Simulation summary

Formula; Symmetry; System; Theory; Remark; Result
O2/anatase TiO2(001) adsorption system with a bare substrate; -; not dissociated, surface concentration 0.78E14 cm-2; r2SCAN+rVV10; "the real surface's reconstruction is left out; the surface is metastable, as it has a lower form"; "min. d(O–Ti), adsorbate O to surface Ti 2.88 Å; largest O-O bond length change, adsorbed minus free molecule 0.000 Å"
β-Ga2O3; C2/m; As on Ga's site, charge +1, spin 1/2, on the Ga site with 4 O at a mean 1.84 Å, about Cs symmetry, nucleus: Ga with 6 O at 1.91 to 2.10 Å, 3.52 Å from the atom with the most spin, mean of 2 alike; r2SCAN on HSE06 geometries; "this charge is never the stable one; the isotropic part lacks core polarization; in a test radical the isotropic part was over 25% off the all-electron value"; "isotropic hf interaction constant a of ⁶⁹Ga 33.6 MHz; dipolar hyperfine coupling T(⁶⁹Ga) (A∥ = A_iso + 2T) 2.40 MHz"
near-interface O interstitial in the o-Hf0.5Zr0.5O2(100)/a-Al2O3 stack; -; 0.6 Å into the orthorhombic Hf0.5Zr0.5O2 from interface 1, bonded to 1 Al + 1 Hf + 1 O + 1 Zr at charge +2, bonded to 1 Al + 1 Hf + 1 Zr at charge -2; HSE06; "one site in one model; a metastable level; this method missed its lab check"; "trap energy above the o-Hf0.5Zr0.5O2 valence band maximum, +1/0 transition 0.94 eV; E_C − ε(+1/0) for orthorhombic Hf0.5Zr0.5O2 4.62 eV; ε(+1/0) − E_VBM, a-Al2O3 0.62 eV; E_c − E(+1/0), amorphous Al2O3 4.82 eV"
amorphous In-Ga oxide (In:Ga = 1:5); -; O atom (neighbours Ga at 1.84 Å (which has 4 O), Ga at 1.84 Å (4 O), In at 2.26 Å (6 O)), defect-free, quenched sample 3, 1 eV broadening, energy scale calibrated to ZnO's measured peak; LAK with a full core hole on r2SCAN geometries; "not checked against measurements; a learned potential made the glass"; "absolute height of the 1st of 2 peaks in the oxygen K-edge absorption spectrum 1.23 Mb; cross section at the 2nd of 2 maxima in the O K-edge NEXAFS 0.92 Mb"
bare RuAl(110); -; "N atom (bonded to 2 C and Ta; one of 3 alike) of intact adsorbed Ta(NMe2)5, coverage 1.00 per nm²"; RPBE ΔSCF on r2SCAN+rVV10 geometries; "not checked against measurements; at best metastable, as a reacted form is lower"; core-level N 1s binding-energy shift (relative to N bonded to 2 C and Ta in gaseous Ta(NMe2)5, a mean over 5 such atoms, after adding the adsorbate-free surface's work function) -0.36 eV
BSG oxide with a 4:15 B-to-Si atomic ratio (simulation cell Si30B8O72); -; one N2 molecule, at one cell's bottleneck, in a ring of 6 Si, 2 B and 8 O atoms, centred 2.04 Å from the nearest atom of the undisturbed glass, closest contact N to O 2.47 Å; transition-state theory on r2SCAN+rVV10; "not checked against measurements; the glass is a bond-switching model; may hold only below about 10^5 Pa; uncertain by an order of magnitude or more; a real film may be far more permeable"; log₁₀ gas permeability in mol·m/(m²·s·Pa), that cell, dilute limit, 25 °C -33.8
amorphous indium gallium oxide with an atomic In:Ga ratio of 1:1; -; O atom (bonded to 2 In and 1 Ga at 1.85 to 2.26 Å), quenched structure 8, no defects; LAK on r2SCAN geometries; "such values missed their lab check; a learned potential made the glass; the sign means little, as η is near 1"; ¹⁷O quadrupolar coupling constant C_Q 2.78 MHz
H_i in the interfacial region of Si3N4 on Si(111); -; depth of 0.8 Å in amorphous Si3N4 from interface 2, 1 N neighbor(s) in charge state +1, 1 Si neighbor(s) in charge state -1; TASK; "one site in one model; the H stays a proton, with its electrons on the stack's own atoms; the same calculation in HSE06 missed its lab check"; effective correlation energy U (negative for negative-U behavior), charge state 0 0.10 eV
homogeneous gas-phase protolytic reaction between MoO(CH3O)2Cl2 and CH3OH producing MoO(CH3O)3Cl and HCl; -; -; ωB97X-D3(BJ); -; "reaction entropy change ΔS at 298 K and a pressure of 1 bar -8.0 J/(mol K); ΔZPVE from reactants to products -10.5 kJ/mol"
Mo diffusion along the bcc W Σ3[1-10](112) STGB; -; -; r²SCAN; this method missed its lab check; "E_m of the Mo–vacancy complex on W sites, ∥ [1-10] 1.76 eV; E_m of the Mo–vacancy complex on W sites, ∥ [11-1] 1.58 eV"
bare AlN(10-10); -; ordered monolayer of the carboxylic acid C9H18O2 (R-COOH → RCOO* + H*, R = octyl, H* on a surface anion); rev-vdW-DF2; "not checked against measurements; a small difference, which magnifies errors"; "ΔE per added molecule (2.59 → 3.24 molecules/nm², ΔE < 0 favorable) -5.3 eV; ΔE per added molecule (3.24 → 4.32 molecules/nm², ΔE < 0 favorable) -2.8 eV"
wurtzite zinc monoxide; -; palladium in an interstitial position, lowest-energy state along the hop path; PBEsol; "a rival form or path lies close; not checked against measurements"; Ω_rel at q = 0 18.2 Å³
gaseous Sc(vinyl)3⁻; -; doublet, rearranged, anion of: trivinylscandium; ωB97X-D3(BJ); -; zero-point energy 3.263 eV
amorphous In-Ga-Zn oxide (In:Ga:Zn = 2:1:3); -; "Zn atom (bonded to 4 O; 3.69 Å from the defect) at interstitial H (charge +1; as a hydroxyl; nearest metals In at 2.6 Å, Ga at 2.6 Å, In at 2.7 Å, In at 3.1 Å and In at 3.2 Å)"; LAK on r2SCAN geometries; "such values missed their lab check; a learned potential made the glass; includes a lasting rearrangement of the glass"; ⁶⁷Zn NMR quadrupolar coupling parameter C_Q 28.1 MHz
amorphous indium zinc oxide with an atomic In:Zn ratio of 5:1; -; O atom (bonded to 4 In at 2.07 to 2.36 Å), quenched structure 4, no defects; LAK on r2SCAN geometries; "such values missed their lab check; a learned potential made the glass"; ¹⁷O quadrupolar coupling constant C_Q 1.75 MHz
gas-phase reaction CoH(PF3)4 → CoH(PF3)3 + PF3; -; -; a collision-limit estimate on r2SCAN-D4//PBE0-D3(BJ) with Lindemann falloff; not checked against measurements; log10 of the upper-bound rate coefficient in s⁻¹ (300 °C, 100 Pa N2 buffer gas) 0.6
silicon nitride wet-etch step in which two HF molecules cleave the Si-N bond of the model cluster Si(NH2)2(OH)-N(SiH3)2 in water; -; microsolvated by 3 additional H2O, c(preassociated etchant) = 1 mol/L, associative path; ωB97M-V/SMD//B3LYP-D4; this method missed its lab check; "Gibbs free energy of the reactant complex relative to the separated reactants at 25 °C -4.9 kJ/mol; free energy of TS1 (Si–F formation with H transfer) relative to the isolated reactants at 25 °C 13.1 kJ/mol; Gibbs free energy of the first intermediate (adduct) relative to the separated reactants at 25 °C -31.1 kJ/mol; relative Gibbs energy of TS2 (2 H transfers, 25 °C, separated reactants = 0) -16.5 kJ/mol; Gibbs free energy change from the separated reactants to the second intermediate, an adduct, at 25 °C -72.5 kJ/mol; free-energy change at 25 °C on going from the isolated reactants to the third transition state (formation of the Si-F bond) -50.0 kJ/mol"
α-quartz SiO2(0001) slab at a geminal hydroxyl coverage of 9.7 OH/nm²; -; etch step (*O)2SiF(OH) + HF(g) + NH3(g) → (*O)2SiF2 + H2O(g) + NH3(g) (HF replacing OH, with NH3 as the proton's relay), cell area 1.44 nm²; transition-state theory on HSE06-D3(BJ)//r2SCAN+rVV10 with a CCSD(T) cluster correction; "r2SCAN+rVV10 missed its lab check on barriers; a higher saddle may lie on the way; a proton is already shared or passed in the adsorbed state; the products lie above the transition state; the saddle covers only a later part of the step; the saddle may be that of another motion; this method's largest rise lies between other states"; "log base 10 of the per-second reaction rate constant of the adsorbed species at 25 °C 3.8; log base 10 of the per-second reaction rate constant of the adsorbed species at 250 °C 8.4; log base 10 of the per-second reaction rate constant of the adsorbed species at 600 °C 10.9"
[WO2(C2H2O3)(OH)2]2− in water; -; "distorted octahedral, singlet, ligand bound by 1 alcohol O and 1 carboxyl O; ligand, in any protonation state: glycolate"; B3LYP-D4/C-PCM with no outer waters; -; largest harmonic vibrational wave number ν̃ 3806 1/cm
the gas-phase dissociation ZrCl3(hmds) → ZrCl2(hmds) + Cl; -; hmds: bis(trimethylsilyl)amido; PBE0-D3(BJ)//ωB97X-D3(BJ); not checked against measurements; BDE at 0 K 4.94 eV
amorphous In-Ga-Zn-O (In:Ga:Zn = 1:1:4); -; "O atom (bonded to 1 In and 2 Zn; 3.01 Å from the defect) at an O vacancy (charge 0; the missing O was bonded to 1 In, 1 Ga and 2 Zn; nearest metals Ga at 1.6 Å, Zn at 1.7 Å, In at 2.1 Å, Zn at 2.6 Å and Ga at 3.3 Å)"; HSE06 on r2SCAN geometries; "such values missed their lab check; a learned potential made the glass"; ¹⁷O quadrupolar coupling constant C_Q 5.85 MHz
the reaction C2H4* → CH2CH* + H* on Al/Cu-terminated η2-CuAl(001) (axes b < c < a); -; -; r2SCAN+rVV10//rev-vdW-DF2; the same calculation in rev-vdW-DF2 missed its lab check; "energy barrier for the surface reaction from the adsorbed initial state 1.40 eV; transition-state energy relative to the gas-phase reactant 0.03 eV"
zircon (ZrSiO4); -; molybdenum in an interstitial position; DD-RSH-CAM; "a lower state may be missing; less sure for a partly filled d or f shell; this method missed its lab check"; "transition level (0/-2) above E_v 6.68 eV; transition level (0/-2) below E_c 1.32 eV"
ordered Hf0.5Zr0.5O2; Pc; aluminum atom occupying a hafnium lattice site complexed with a scandium atom occupying a hafnium lattice site, polar orthorhombic phase, Hf and Zr in alternate (001) planes, charge -1, spin 1/2, about C1 symmetry, nucleus: Hf with 7 O at 2.03 to 2.31 Å, 4.81 Å from the atom with the most spin; r2SCAN on HSE06 geometries; this charge is never the stable one; net unpaired spin inside the atomic Voronoi polyhedron 0.001 electrons